Computed values

Task: estimate the PET-OMat-S (machine-learned potential) result for MgCdB$_4$C$_4$ (P2/m, no. 10) (remark: doubtful: the cell and its end members may not have kept one structure).
Answer: energy relative to the composition-weighted average of MgB$_2$C$_2$ and CdB$_2$C$_2$ in their Pnnm forms 9.235 meV/atom